DFT results

| crystal | symmetry | case | functional | result |
|---|---|---|---|---|
| Au2BiSe | R-3m | - | HSE06 | density of states within about 0.2 eV of the Fermi level 0.371 states/eV per atom; mean Fermi velocity 8.154 10⁵ m/s |
| Fe4PtNi | Cmmm | -1.6% biaxial strain in the (001) plane | MVS | density of states within about 0.2 eV of the Fermi level 0.825 states/eV per atom; spin polarisation near the Fermi level -68.07 %; largest spin moment on one atom 2.943 μB |